{"formula": "Ir4B", "sg": "P2_1/m", "xc": "r2SCAN", "formation energy [eV atom⁻¹]": -0.1}
{"formula": "BaO", "sg": "F-43m", "experimental value": "BaO (Fm-3m): formation enthalpy = -548 kJ/mol, or -2.84 eV/atom (298.15 K)", "xc": "r2SCANh", "formation energy [eV atom⁻¹]": -2.7}
{"formula": "PO2", "sg": "Pnma", "xc": "r2SCAN+rVV10", "formation energy [eV atom⁻¹]": -2.0}
{"formula": "SrMoSiO6", "sg": "P2/c", "xc": "r2SCAN", "formation energy [eV atom⁻¹]": -2.8}
{"formula": "LiSr3OsO6", "sg": "C2", "xc": "r2SCAN", "formation energy [eV atom⁻¹]": -2.3}
{"formula": "AgIn2AsTe2", "sg": "I-4m2", "xc": "r2SCAN+rVV10", "formation energy [eV atom⁻¹]": -0.3}
{"formula": "Th2TcAuSnTe", "sg": "R3m", "xc": "r2SCAN", "formation energy [eV atom⁻¹]": -0.6}
{"formula": "GaNbO2", "sg": "P63/mmc", "xc": "r2SCAN", "formation energy [eV atom⁻¹]": -2.0}
{"formula": "CaTiP2O6", "sg": "P-1", "xc": "r2SCAN+U", "formation energy [eV atom⁻¹]": -2.8}
{"formula": "GeSi2Te5", "sg": "P21/c", "xc": "HSE06+D3", "formation energy [eV atom⁻¹]": 0.0}
{"formula": "In2Si", "sg": "Fm-3m", "xc": "r2SCAN", "formation energy [eV atom⁻¹]": 0.2}
{"formula": "SrFe2O5", "sg": "C2/c", "xc": "r2SCAN+U", "formation energy [eV atom⁻¹]": -1.8}